Calculated properties

| formula | space group | case | theory | remark | result |
|---|---|---|---|---|---|
| NiP2Ta2 | P63/mmc, no. 194 | - | PBE | - | largest local magnetic moment (spin contribution) 0.000 Bohr magnetons |
| CsCl-type OsSi | - | +1.5% shear strain between [110] and [001] | optB88-vdW | doubtful | average DOS within approximately ±0.2 eV of the Fermi level 0.148 states/eV per atom |